Relaxed structures from a DFT study of these cases:
- C on O's site with added H near the interface of amorphous Al2O3 on amorphous InGaZn4O7
- C on O's site near the interface of amorphous Al2O3 on amorphous InGaZn4O7

They can include metastable forms and reference structures, such as a clean host or a free molecule. Learned potentials proposed many of the starting structures, and made any amorphous part.

A periodic cell (Al52CGa11HIn11O154Zn44, charge +3), relaxed in r2SCAN:
274
Lattice="11 0 0 0 11 0 0 0 25.5228" pbc="T T T"
O 2.245 0.351 0.023
Zn 3.667 4.444 0.039
Al 3.684 1.381 0.06
Zn 0.615 1.358 0.19
O 5.63 3.982 0.158
O 8.598 7.749 0.162
Al 10.747 4.606 0.368
Zn 2.3 6.985 0.369
Zn 10.557 7.914 0.404
Zn 5.14 8.652 0.384
Ga 6.696 0.511 0.522
In 7.584 5.811 0.641
O 7.045 9.739 0.597
O 3.259 8.853 0.791
Zn 8.668 2.326 1.403
O 3.037 5.615 1.441
O 6.057 7.203 1.426
O 4.016 1.904 1.717
O 10.465 1.572 1.815
O 6.928 1.373 2.131
O 7.809 3.997 2.055
O 0.913 7.617 2.078
In 7.779 8.447 2.126
O 10.893 4.492 2.159
In 5.767 3.205 2.259
Zn 4.506 6.533 2.371
Zn 1.399 5.717 2.575
O 8.757 6.617 2.582
Zn 2.399 8.897 2.615
Zn 10.7 10.904 2.756
Ga 3.089 0.962 3.03
O 9.562 9.359 2.98
O 1.693 10.692 3.016
Zn 0.358 2.785 3.163
O 4.919 4.878 3.3
Zn 10.502 7.657 3.475
In 8.972 4.82 3.633
O 3.822 7.903 3.623
O 6.98 9.572 3.672
Zn 6.344 0.611 3.843
O 2.181 2.413 3.821
O 4.421 10.978 3.825
O 5.503 2.5 4.38
Zn 5.28 8.962 4.429
O 1.967 5.454 4.452
In 3.468 3.85 4.592
Ga 8.677 9.993 4.63
O 10.21 3.362 4.709
O 10.305 0.162 4.788
Zn 5.767 5.758 4.81
O 0.978 8.4 4.818
Zn 1.11 10.363 5.022
O 9.973 6.333 5.062
Zn 2.644 7.279 5.065
O 7.583 5.009 5.272
O 7.679 0.409 5.385
O 6.372 7.381 5.571
Zn 4.307 0.525 5.692
In 0.383 4.83 5.745
Zn 9.416 1.577 5.876
Ga 8.148 6.848 5.912
O 8.925 8.647 5.893
In 6.444 3.245 6.149
O 4.647 4.665 6.062
O 2.431 0.223 6.177
O 5.017 9.726 6.221
In 10.814 7.974 6.531
O 1.779 3.572 6.697
Zn 1.482 1.657 6.923
O 3.265 7.66 6.852
Zn 6.637 10.721 6.896
O 5.412 1.423 7.066
O 8.19 2.473 7.134
Zn 5.325 8.073 7.199
Zn 2.857 9.572 7.337
O 0.52 6.163 7.461
O 10.693 1.46 7.578
O 0.856 9.335 7.632
O 8.63 6.77 7.767
Zn 4.605 5.085 7.939
O 6.162 3.971 8.215
Zn 2.266 6.829 8.244
Zn 4.168 1.173 8.537
Zn 9.669 2.84 8.508
Ga 1.886 3.819 8.541
O 5.567 6.709 8.541
O 6.749 9.576 8.456
Zn 0.025 10.794 8.511
Zn 6.906 2.234 8.68
Zn 7.226 5.551 8.741
O 2.539 2.133 8.945
Zn 10.181 5.705 8.918
O 3.825 10.276 8.909
O 3.05 5.115 9.105
In 8.281 8.363 9.143
O 8.719 4.436 9.318
O 0.321 3.997 9.469
O 9.458 10.049 9.612
O 5.626 1.373 9.925
O 2.279 7.66 9.944
Zn 5.6 10.179 10.003
O 8.522 1.961 10.062
O 1.137 10.944 10.18
O 10.255 7.074 10.346
Zn 5.439 7.275 10.362
O 7.436 7.056 10.567
In 2.794 9.569 10.629
Ga 8.437 0.243 10.673
In 2.056 1.67 10.964
Ga 8.317 3.624 10.971
Zn 3.319 5.159 11.095
Ga 0.933 7.218 11.075
O 4.694 8.814 11.249
Zn 10.791 9.975 11.175
Ga 5.331 2.419 11.369
O 6.543 3.811 11.437
O 7.015 10.39 11.351
Zn 0.253 4.333 11.456
O 3.64 3.205 11.587
O 3.422 0.283 11.762
Zn 8.903 6.766 11.844
O 9.416 4.783 11.918
O 4.777 6.126 11.908
O 1.575 5.716 12.009
O 0.49 2.497 12.098
O 0.912 8.762 12.068
O 9.545 0.05 12.168
Zn 6.34 5.378 12.571
Zn 7.563 9.466 12.893
Ga 10.042 1.614 12.97
O 8.378 2.475 13.019
Zn 4.704 7.85 12.99
O 5.423 1.688 13.215
O 8.89 8.127 13.347
Al 3.915 0.488 13.412
Zn 3.789 3.193 13.628
Zn 10.813 8.526 13.718
Zn 9.008 4.483 13.841
O 7.657 5.786 13.83
O 2.961 7.543 13.805
Al 1.895 6.112 13.927
O 2.834 1.58 14.142
Ga 7.122 1.637 14.076
O 6.303 8.366 14.143
Zn 1.209 2.642 14.18
O 2.429 4.415 14.182
O 0.253 6.717 14.263
O 10.907 1.146 14.446
O 4.167 10.006 14.367
O 10.524 3.78 14.54
O 7.149 10.788 14.489
H 5.573 4.427 14.651
Al 7.801 7.317 14.809
O 1.156 9.599 14.8
Al 2.776 8.897 14.911
Al 5.764 9.79 15.235
Al 0.246 10.912 15.573
C 5.138 4.48 15.688
O 4.199 5.528 15.704
O 7.741 1.816 15.835
O 4.359 3.225 15.83
O 1.885 6.099 16.039
O 9.266 7.556 16.012
O 9.59 10.282 15.994
Al 7.992 0.022 16.14
Al 2.688 4.422 16.053
Al 0.168 6.767 16.051
Al 10.728 3.74 16.241
O 6.778 6.761 16.198
O 1.425 3.16 16.271
O 5.343 0.25 16.548
O 3.266 8.39 16.533
O 6.833 9.302 16.671
O 10.447 5.374 16.869
O 0.869 0.451 17.049
Al 4.807 1.902 17.022
Al 6.354 5.238 16.973
O 7.824 4.304 17.145
O 0.445 8.237 17.135
Al 9.795 8.887 17.064
Al 3.447 6.468 17.243
O 9.902 2.76 17.383
Al 1.569 1.912 17.547
Al 8.028 2.494 17.579
Al 6.606 7.697 17.737
O 3.116 4.696 17.812
Al 8.986 5.449 17.816
O 7.742 0.315 17.897
O 3.295 1.575 17.88
Al 2.04 8.689 17.868
Al 6.112 10.461 18.049
O 6.099 2.618 18.055
O 5.262 6.314 18.147
O 7.855 6.63 18.537
O 2.644 7.233 18.631
O 9.432 9.475 18.699
O 2.375 10.095 18.842
O 1.147 2.92 18.934
O 5.791 8.866 18.889
Al 10.25 3.065 19.243
Al 8.981 0.246 19.348
Al 3.41 0.466 19.281
O 8.74 2.039 19.301
O 9.39 4.672 19.349
O 5.184 0.297 19.378
Al 2.551 4.161 19.391
Al 5.782 3.131 19.721
O 6.538 4.733 20.024
O 1.251 5.289 20.048
Al 5.275 5.976 19.981
O 3.979 3.125 20.057
O 0.797 8.451 20.063
Al 10.059 8.586 20.09
O 10.727 0.292 20.246
Al 8.228 5.666 20.274
Al 2.132 6.962 20.319
Al 1.274 10.178 20.409
O 9.313 7.106 20.482
Al 5.024 8.718 20.538
O 3.676 5.639 20.581
O 7.784 10.784 20.604
O 2.483 0.508 20.791
Al 6.183 0.431 21.009
O 10.677 3.01 21.027
O 3.317 8.403 20.974
O 5.922 7.242 21.051
O 5.957 2.164 21.166
Al 0.7 4.375 21.438
Al 10.838 1.405 21.739
O 9.638 9.251 21.69
O 5.321 10.017 21.654
Al 4.248 2.708 21.851
O 2.326 3.759 22.06
O 8.449 5.617 22.091
O 1.9 6.652 22.12
Al 9.097 7.362 22.224
O 1.009 10.129 22.339
Al 8.451 10.476 22.272
O 9.296 1.122 22.542
Al 3.384 5.385 22.495
Al 2.422 0.362 22.594
Al 3.017 8.117 22.747
O 4.034 1.185 22.753
O 4.799 4.151 22.788
O 7.67 8.05 22.947
O 6.865 0.377 22.958
O 1.151 1.639 23.006
O 10.89 4.842 22.963
Al 6.036 7.289 23.046
O 4.289 6.898 23.089
O 10.507 7.53 23.298
O 7.642 3.421 23.382
Al 9.065 4.6 23.358
Al 10.681 9.358 23.388
Al 5.101 10.589 23.407
Al 7.957 1.698 23.546
O 3.302 9.889 23.498
Al 0.895 6.38 23.66
Al 1.741 3.303 23.809
O 9.01 9.972 23.939
Al 6.127 4.276 23.965
O 2.376 5.137 24.082
O 5.803 8.907 24.098
O 6.597 5.952 24.163
O 2.002 7.894 24.221
Al 7.742 8.909 24.575
O 3.137 2.78 24.761
Al 2.181 9.602 25.033
O 5.102 0.436 25.093
O 0.492 3.202 25.135
O 9.143 4.75 25.138
O 0.361 9.574 25.093
O 8.045 1.498 25.27
O 0.411 6.165 25.427

A periodic cell (Al52CGa11HIn11O154Zn44, net moment 1 μB), relaxed in r2SCAN:
274
Lattice="11 0 0 0 11 0 0 0 25.5228" pbc="T T T"
Al 3.663 1.362 0.056
Zn 3.626 4.416 0.05
Zn 0.594 1.337 0.237
O 5.581 3.927 0.161
O 8.59 7.74 0.164
Al 10.727 4.574 0.365
Zn 2.261 6.994 0.428
Zn 10.542 7.891 0.432
Zn 5.12 8.631 0.396
Ga 6.684 0.501 0.531
O 7.051 9.733 0.597
In 7.587 5.798 0.665
O 3.242 8.852 0.813
Zn 8.646 2.313 1.442
O 3.018 5.596 1.449
O 6.036 7.189 1.43
O 3.983 1.883 1.713
O 10.438 1.544 1.831
O 6.902 1.368 2.137
O 7.765 3.984 2.065
O 10.873 4.465 2.147
O 0.898 7.596 2.068
In 7.765 8.435 2.137
In 5.715 3.19 2.289
Zn 4.49 6.51 2.393
Zn 1.374 5.682 2.593
O 8.729 6.586 2.551
Zn 2.374 8.892 2.664
Zn 10.725 10.887 2.813
O 9.549 9.345 2.977
O 1.683 10.678 3.03
Ga 3.063 0.947 3.05
Zn 0.33 2.772 3.179
O 4.889 4.864 3.337
Zn 10.496 7.653 3.5
O 3.808 7.886 3.632
In 8.928 4.816 3.657
O 6.962 9.554 3.679
Zn 6.345 0.584 3.838
O 2.159 2.421 3.798
O 4.428 10.953 3.783
O 5.451 2.469 4.419
O 1.933 5.456 4.463
Zn 5.243 8.973 4.455
Ga 8.667 9.993 4.633
O 10.171 3.35 4.708
In 3.414 3.845 4.66
O 10.288 0.156 4.8
Zn 5.724 5.78 4.847
O 0.954 8.375 4.793
O 9.933 6.327 5.056
Zn 2.616 7.27 5.082
Zn 1.054 10.337 5.213
O 7.544 5.024 5.289
O 7.667 0.412 5.372
Zn 4.359 0.629 5.635
O 6.345 7.405 5.598
In 0.34 4.833 5.768
Zn 9.418 1.604 5.871
O 8.916 8.648 5.879
Ga 8.118 6.867 5.96
O 2.501 0.328 6.126
O 4.637 4.669 6.093
In 6.437 3.267 6.175
O 4.974 9.774 6.228
In 10.793 7.978 6.548
O 1.819 3.614 6.672
O 3.264 7.699 6.841
Zn 1.505 1.688 6.942
Zn 6.633 10.74 6.901
O 5.441 1.444 7.081
O 8.181 2.477 7.132
Zn 5.377 8.13 7.258
O 0.849 9.559 7.33
Zn 2.948 9.638 7.273
O 0.511 6.2 7.477
O 10.703 1.524 7.554
O 8.611 6.82 7.8
Zn 4.607 5.091 7.97
O 6.166 3.99 8.249
Zn 2.3 6.843 8.231
O 6.739 9.502 8.386
Zn 4.172 1.183 8.527
Zn 9.652 2.875 8.504
Ga 1.882 3.855 8.526
Zn 0.021 10.833 8.492
O 5.494 6.726 8.575
Zn 6.903 2.243 8.699
Zn 7.203 5.606 8.825
O 2.555 2.172 8.923
Zn 10.122 5.736 8.912
O 3.824 10.294 8.919
O 3.032 5.152 9.124
O 8.697 4.434 9.332
In 8.308 8.43 9.289
O 0.311 4.023 9.44
O 9.541 10.117 9.616
O 2.112 7.8 9.847
O 5.641 1.283 9.902
Zn 5.641 10.148 9.98
O 8.482 1.977 10.071
O 1.138 10.996 10.122
O 10.144 7.105 10.346
Zn 5.447 7.239 10.431
O 7.405 6.982 10.511
In 2.784 9.604 10.64
Ga 8.501 0.275 10.713
In 2.046 1.718 10.949
Ga 8.276 3.639 11.003
Ga 0.828 7.295 11.018
Zn 3.347 5.113 11.096
O 4.68 8.834 11.245
O 7.25 10.048 11.151
Zn 10.858 10.177 11.303
Ga 5.362 2.304 11.388
O 6.498 3.771 11.449
Zn 0.244 4.362 11.415
O 3.671 3.165 11.573
O 3.111 0.227 11.946
O 9.425 4.784 11.905
O 1.561 5.79 11.935
Zn 8.747 6.736 11.913
O 4.755 6.118 11.953
O 0.565 2.586 12.142
O 0.856 8.786 12.085
O 9.567 0.232 12.236
O 5.581 1.149 12.852
Zn 6.063 5.085 12.881
Zn 4.725 7.863 12.999
Zn 7.574 9.603 12.975
Ga 10.069 1.817 13.142
O 8.343 2.523 13.097
O 8.875 8.179 13.345
Al 3.983 0.517 13.418
Zn 4.105 3.489 13.621
O 7.659 5.854 13.692
Zn 10.774 8.527 13.734
Zn 8.964 4.483 13.814
Al 1.887 6.16 13.76
O 2.966 7.566 13.806
Zn 1.479 2.616 14.14
O 6.301 8.4 14.124
Ga 6.938 1.821 14.183
O 2.518 4.535 14.174
O 0.206 1.095 14.329
O 3.25 1.832 14.274
O 0.273 6.706 14.262
O 10.477 3.624 14.439
O 4.148 10.023 14.414
O 7.171 10.832 14.606
C 5.807 3.391 14.7
H 6.621 4.124 14.823
Al 7.756 7.332 14.786
Al 2.79 8.899 14.937
O 1.15 9.543 14.858
Al 5.759 9.801 15.265
Al 0.331 10.936 15.574
O 4.294 5.674 15.896
O 7.91 1.834 15.963
O 5.17 3.311 16.043
Al 2.759 4.621 16.027
Al 0.154 6.79 16.048
O 9.2 7.679 15.968
O 9.677 10.359 16.034
Al 10.763 3.802 16.13
Al 8.098 0.129 16.158
O 1.499 3.282 16.203
O 1.83 6.143 16.189
O 6.822 6.568 16.156
O 5.384 0.204 16.578
Al 5.855 5.12 16.597
O 3.229 8.425 16.579
O 10.223 5.415 16.662
O 6.55 9.049 16.692
O 0.968 0.58 16.997
Al 5.004 1.845 17.104
O 7.479 4.315 17.099
Al 9.78 8.918 17.069
O 0.405 8.224 17.174
O 9.913 2.928 17.324
Al 3.461 6.542 17.278
Al 1.699 2.029 17.475
Al 8.039 2.625 17.575
Al 8.733 5.434 17.643
Al 6.536 7.532 17.717
O 3.161 4.656 17.827
O 3.401 1.619 17.865
Al 2 8.679 17.89
O 7.732 10.983 17.899
Al 6.081 10.27 18.033
O 5.237 6.276 18.183
O 6.239 2.412 18.264
O 7.872 6.682 18.582
O 2.649 7.253 18.678
O 9.523 9.445 18.739
O 2.309 10.116 18.828
O 1.191 2.93 18.904
O 5.786 8.743 18.975
Al 10.279 3.084 19.142
Al 3.398 0.45 19.25
O 8.841 1.931 19.151
O 9.282 4.625 19.187
Al 8.967 0.159 19.304
O 5.15 0.169 19.375
Al 2.59 4.173 19.411
Al 5.823 3.118 19.799
O 1.25 5.29 20.045
Al 5.291 5.951 19.995
O 4.006 3.111 20.093
O 6.551 4.715 20.09
O 0.833 8.435 20.108
Al 10.101 8.53 20.108
Al 8.256 5.663 20.209
O 10.741 0.267 20.285
Al 2.135 6.961 20.348
Al 1.27 10.18 20.425
O 9.421 7.024 20.507
O 3.678 5.614 20.593
Al 5.029 8.671 20.584
O 7.793 10.784 20.617
O 2.513 0.476 20.8
Al 6.16 0.37 20.95
O 10.644 3.034 20.955
O 3.325 8.377 21.02
O 5.908 7.192 21.125
O 5.945 2.093 21.212
Al 0.686 4.371 21.422
Al 10.804 1.435 21.698
O 9.625 9.213 21.69
O 5.337 9.984 21.686
Al 4.243 2.662 21.871
O 2.304 3.744 22.049
O 8.439 5.581 22.065
O 1.897 6.622 22.14
Al 9.1 7.319 22.228
Al 8.461 10.474 22.273
O 1.03 10.076 22.367
O 9.284 1.135 22.543
Al 3.373 5.353 22.506
Al 2.407 0.332 22.605
O 4.013 1.156 22.792
O 4.78 4.111 22.806
Al 3.019 8.087 22.782
O 6.878 0.329 23.01
O 1.125 1.629 22.955
O 10.873 4.803 22.958
O 7.678 7.998 22.973
O 4.278 6.853 23.134
Al 6.035 7.242 23.065
O 10.508 7.496 23.303
O 7.617 3.393 23.389
Al 9.034 4.579 23.351
Al 10.684 9.322 23.394
Al 5.11 10.564 23.423
O 3.312 9.852 23.521
Al 7.943 1.673 23.566
Al 0.894 6.348 23.679
Al 1.706 3.276 23.796
O 9.021 9.952 23.934
Al 6.103 4.239 23.99
O 2.348 5.097 24.083
O 5.804 8.869 24.115
O 6.596 5.906 24.183
O 1.998 7.859 24.247
Al 7.741 8.896 24.576
O 3.098 2.754 24.757
Al 2.171 9.579 25.042
O 5.088 0.413 25.108
O 0.46 3.166 25.124
O 9.125 4.729 25.129
O 0.353 9.537 25.101
O 8.041 1.491 25.29
O 0.392 6.134 25.431
O 2.218 0.338 25.509

A periodic cell (Al52CGa11HIn11O154Zn44, charge +3), relaxed in r2SCAN:
274
Lattice="11 0 0 0 11 0 0 0 25.5228" pbc="T T T"
Al 3.653 1.374 0.032
Zn 3.619 4.417 0.041
Zn 0.586 1.351 0.212
O 5.58 3.949 0.162
O 8.574 7.74 0.173
Al 10.714 4.595 0.363
Zn 2.288 6.963 0.361
Zn 10.536 7.893 0.427
Zn 5.117 8.64 0.397
Ga 6.678 0.508 0.522
In 7.561 5.807 0.64
O 7.037 9.738 0.606
O 3.232 8.836 0.796
Zn 8.64 2.343 1.405
O 3.015 5.601 1.448
O 6.037 7.192 1.442
O 3.981 1.914 1.688
O 10.435 1.578 1.831
O 6.903 1.388 2.128
O 7.764 4.009 2.067
O 0.879 7.617 2.086
In 7.76 8.443 2.134
O 10.861 4.495 2.151
In 5.713 3.202 2.266
Zn 4.482 6.516 2.381
Zn 1.365 5.72 2.566
O 8.761 6.629 2.596
Zn 2.364 8.895 2.615
Zn 10.685 10.91 2.773
Ga 3.067 0.971 3.004
O 9.536 9.367 3.002
O 1.675 10.7 3.009
Zn 0.341 2.806 3.165
O 4.899 4.875 3.338
Zn 10.487 7.671 3.498
In 8.944 4.837 3.64
O 3.792 7.895 3.623
O 6.957 9.542 3.697
O 4.428 10.963 3.737
Zn 6.364 0.574 3.808
O 2.171 2.438 3.787
O 5.429 2.459 4.413
O 1.93 5.501 4.449
Zn 5.202 9.015 4.399
In 3.404 3.885 4.633
Ga 8.671 9.988 4.648
O 10.207 3.417 4.703
O 10.305 0.162 4.797
Zn 5.745 5.799 4.831
O 0.972 8.432 4.82
O 9.931 6.389 5.109
Zn 2.627 7.303 5.088
Zn 1.136 10.406 5.05
O 7.562 5.043 5.281
O 7.659 0.392 5.383
Zn 4.362 0.674 5.575
O 6.372 7.404 5.623
In 0.34 4.908 5.752
Zn 9.44 1.565 5.875
Ga 8.15 6.883 5.97
O 8.915 8.688 5.963
O 2.503 0.343 6.09
In 6.456 3.278 6.116
O 4.642 4.674 6.079
O 4.896 9.772 6.192
O 1.786 3.646 6.613
In 10.833 8.095 6.567
Zn 6.581 10.674 6.849
Zn 1.489 1.691 6.906
O 3.286 7.657 6.872
O 5.49 1.423 7.045
O 8.234 2.543 7.049
Zn 5.318 8.075 7.198
Zn 2.984 9.661 7.246
O 0.488 6.264 7.499
O 0.984 9.469 7.548
O 10.727 1.452 7.562
O 8.573 6.824 7.864
Zn 4.612 5.057 7.96
O 6.181 3.946 8.214
Zn 2.252 6.919 8.281
Zn 9.705 2.857 8.42
Ga 1.927 3.891 8.448
O 6.546 9.456 8.377
Zn 4.207 1.193 8.466
Zn 6.926 2.157 8.585
O 5.541 6.681 8.592
Zn 0.097 10.795 8.615
Zn 7.222 5.527 8.739
O 2.581 2.181 8.766
Zn 10.178 5.788 8.949
O 3.801 10.332 8.962
O 3.045 5.188 9.113
In 8.155 8.462 9.188
O 8.771 4.469 9.301
O 0.355 4.016 9.364
O 9.482 10.022 9.381
O 5.644 1.304 9.861
O 8.491 1.868 9.884
O 2.148 7.751 9.98
Zn 5.663 10.275 10.03
O 1.082 0.096 10.292
Zn 5.382 7.47 10.273
Ga 8.753 0.179 10.621
In 2.702 9.64 10.607
O 10.219 6.821 10.66
O 7.32 6.97 10.658
In 2.231 1.793 10.82
Ga 8.395 3.493 10.812
Zn 3.37 5.115 11.097
O 7.377 10.026 11.085
Ga 0.885 7.341 11.216
Zn 0.446 4.361 11.295
O 4.651 8.841 11.309
Ga 5.447 2.363 11.353
O 3.786 3.18 11.376
O 6.684 3.752 11.382
Zn 8.801 7.324 11.902
O 9.673 3.934 12.019
O 1.64 5.789 12.033
O 2.951 0.192 12.058
O 9.677 0.648 12.123
O 0.958 2.692 12.185
Zn 6.706 5.53 12.17
O 0.797 8.907 12.154
Zn 0.433 10.821 12.196
O 4.796 5.879 12.291
O 5.678 1.017 12.658
Zn 4.716 7.784 13.04
Zn 7.396 9.807 12.974
Ga 10.138 2.238 13.069
Al 4.13 0.399 13.287
O 8.863 8.534 13.414
O 8.02 6.083 13.507
O 8.127 2.454 13.575
Zn 4.548 4.404 13.622
Zn 9.705 5.182 13.659
O 2.925 7.551 13.811
Zn 10.759 8.556 13.798
O 0.373 1.044 14.039
Zn 1.804 2.598 14.002
Al 1.916 6.09 13.954
O 6.282 8.408 14.116
O 3.676 1.835 14.21
O 2.62 4.457 14.168
O 0.149 6.576 14.188
H 8.376 3.021 14.322
Ga 6.576 1.728 14.372
O 4.147 9.998 14.397
O 10.383 3.59 14.466
C 4.795 2.662 14.656
Al 7.827 7.469 14.748
O 7.036 10.825 14.666
Al 2.776 8.904 14.919
O 1.132 9.552 14.858
Al 5.699 9.752 15.346
Al 0.294 0.009 15.451
O 4.409 5.561 15.832
O 9.332 7.714 15.894
O 7.664 1.829 16.042
O 4.431 3.008 15.998
Al 2.935 4.375 16.026
O 1.867 6.085 15.962
O 9.643 10.422 15.959
O 1.511 3.182 16.149
Al 10.783 3.731 16.149
O 6.923 6.667 16.095
Al 0.137 6.773 16.051
Al 8.034 0.133 16.181
O 3.248 8.383 16.539
Al 5.967 5.314 16.644
O 10.249 5.373 16.646
O 5.259 0.11 16.669
O 6.654 9.091 16.71
O 0.891 0.581 16.913
O 7.428 4.329 17.039
Al 9.855 8.983 17.022
O 0.45 8.206 17.139
Al 4.847 1.743 17.211
Al 3.429 6.498 17.205
O 9.822 2.898 17.293
Al 1.634 1.976 17.504
Al 7.936 2.618 17.612
Al 8.746 5.393 17.626
Al 6.598 7.604 17.738
O 3.123 4.701 17.799
O 7.714 0.029 17.929
Al 2.023 8.67 17.88
O 3.281 1.554 17.99
O 5.263 6.322 18.112
Al 6.084 10.292 18.097
O 6.115 2.482 18.22
O 7.89 6.667 18.529
O 2.626 7.213 18.622
O 9.531 9.463 18.691
O 1.108 2.976 18.846
O 2.269 10.098 18.827
O 5.792 8.751 18.979
Al 10.227 3.077 19.144
O 8.769 1.961 19.178
O 9.247 4.614 19.167
Al 8.952 0.181 19.325
Al 3.368 0.386 19.324
O 5.135 0.186 19.411
Al 2.554 4.199 19.394
Al 5.754 3.144 19.798
O 6.521 4.735 20.041
O 1.222 5.295 20.035
Al 5.27 5.978 19.967
O 3.95 3.142 20.089
O 0.802 8.417 20.094
Al 10.067 8.525 20.078
Al 8.232 5.655 20.205
O 10.707 0.281 20.272
Al 2.116 6.962 20.322
Al 1.22 10.159 20.444
O 9.372 7.029 20.481
O 3.656 5.639 20.553
Al 5.021 8.681 20.593
O 7.765 10.781 20.614
O 2.458 0.453 20.825
O 10.629 3.036 20.947
Al 6.151 0.398 21.013
O 3.304 8.387 20.984
O 5.9 7.197 21.104
O 5.901 2.126 21.207
Al 0.667 4.375 21.419
Al 10.784 1.442 21.703
O 9.602 9.21 21.666
O 5.311 9.987 21.697
Al 4.189 2.686 21.877
O 2.288 3.755 22.051
O 8.427 5.577 22.052
O 1.882 6.628 22.122
Al 9.075 7.326 22.21
Al 8.447 10.47 22.265
O 0.992 10.075 22.372
O 9.263 1.134 22.534
Al 3.356 5.375 22.499
Al 2.374 0.337 22.623
O 3.981 1.167 22.789
O 4.757 4.135 22.799
Al 2.991 8.104 22.758
O 6.85 0.352 22.982
O 1.098 1.639 22.968
O 10.863 4.803 22.961
O 7.659 8.001 22.968
O 4.259 6.881 23.111
Al 6.017 7.254 23.06
Al 9.021 4.585 23.348
O 10.478 7.497 23.296
O 7.602 3.403 23.387
Al 10.658 9.32 23.4
Al 5.082 10.564 23.428
O 3.285 9.861 23.517
Al 7.927 1.683 23.553
Al 0.87 6.36 23.663
Al 1.682 3.298 23.796
O 8.996 9.953 23.926
Al 6.087 4.249 23.975
O 2.338 5.122 24.084
O 5.794 8.88 24.119
O 6.572 5.918 24.177
O 1.969 7.874 24.224
Al 7.724 8.894 24.574
O 3.08 2.769 24.745
Al 2.15 9.581 25.038
O 5.079 0.42 25.104
O 0.448 3.184 25.135
O 9.111 4.741 25.131
O 0.331 9.544 25.11
O 8.033 1.493 25.278
O 0.388 6.151 25.431
O 2.21 0.341 25.519
